Calculated properties

crystal, symmetry, experiment, theory, remark, result
nickel, P6/mmm, "Ni (fcc, Fm-3m): saturation moment per atom 0.6 μB", GGA-PBEsol, -, magnetic moment 0.63 μB/atom
Ba₂ScTaO₆, Pmm2, -, r²SCAN, doubtful, average electron effective mass 0.60 m₀